First-principles data

With DFT-HSE06, we obtain for PdPtMo(010) surface (Imm2) (9.8 Å film) a calculated band gap of 0.00 eV.

Calculations on PbCo$_4$Mn$_2$Sb (P4/mmm) with DFT-r2SCAN yield a volume per atom of 13.6 A^3/atom.